DFT results

1. hexagonal aluminum diboride (10-11) on top of cubic indium phosphide (110): r2SCAN+rVV10 shortest nearest-neighbor distance across the interface 1.93 Å, interface dipole -0.0276 eV